Task: estimate the r2SCAN result for SnTaNbO6 (P-31c).
Answer: per-atom electron population of the occupied Nb(4d) states 2.5, barycentre of the filled part of the Nb 4d band referenced to the valence band edge Ev -5.67 eV, per-atom electron population of the occupied O(2p) states 4.9 and barycentre of the filled part of the O 2p band referenced to the valence band edge Ev -4.35 eV

Q: What does r2SCAN give for Ba5MnN5 (C2/m, #12)?
A: The electron effective mass for density of states calculations is 4.8 m0, the conduction band effective density of states Nc at 300 K is 2.7e+20 cm^-3, the energy of the next same-spin conduction band above the lowest conduction band is 0.02 eV, the effective mass of holes is 5.3 m0, the hole density-of-states effective mass is 6.6 m0 and the effective valence band density of states (300 K) is 4.2e+20 cm^-3.

Task: estimate the r2SCAN result for skutterudite PrFe4As12.
Answer: mean Pr Bader volume 18.7 Å^3, mean Fe Bader volume 11.2 Å^3 and mean As Bader volume 18.6 Å^3

Task: estimate the r2SCAN result for AgMgPO4 (P-1, #2).
Answer: theoretical smallest direct gap 2.44 eV

Task: estimate the HSE06 result for PaBr11 (P-1, #2).
Answer: theoretical energy band gap 2.81 eV

Task: estimate the r2SCAN result for Ca2RhAl3 (P63/mmc, #194).
Answer: Bader partial charge averaged over Ca sites 1.29 e, Bader partial charge averaged over Rh sites -2.88 e and Bader partial charge averaged over Al sites 0.10 e

Task: estimate the r2SCAN shifted to the HSE06 gap + spin-orbit coupling result for Na6PoO5 (I4mm).
Answer: refractive index perpendicular to the c axis at 589 nm 2.07 and refractive index nc at 589 nm 2.12

Q: What does r2SCAN give for Ac2CuGaO6 (P4/mmm)?
A: The theoretical smallest direct gap is 0.93 eV and the theoretical energy gap including spin-orbit interaction is 0.79 eV.

Task: estimate the r2SCAN result for Ni3GeS (Pmc21).
Answer: DOS at the Fermi level 0.49 per eV per atom

Task: estimate the r2SCAN+U+rVV10 result for TlVHCl6 (P1, #1).
Answer: magnetic moment 0.11 μB/atom

Task: estimate the r2SCAN result for YScSn (I4/mmm, #139).
Answer: enthalpy of formation -0.76 eV atom⁻¹

Task: estimate the r2SCAN+U result for Cs4Np3Si4O17 (C2/m, #12).
Answer: μ0M 0.070 T